Computed values

r2SCAN meta-GGA predicts that the Ni-decorated Σ7(321)/[1̄11] STGB in fcc-Cu (sitting substitutionally on Cu positions, solute excess counted as 4.18 solute atoms per nm²) (remark: the solute's site lies off the boundary plane) has a closest Ni-Cu approach of 2.47 Å, a Bader charge qB of the Ni impurity of -0.09 e and a normal expansion relative to the clean grain boundary of -0.05 Å.